DFT results

compound; symmetry; method; Ba–neighbour distance averaged over the 17 closest atoms [Å]
NaBaBO3; C2/m; PBEsol; 3.023
ordered Ba0.5Sr0.5PdPb3; Amm2; r2SCAN; 3.858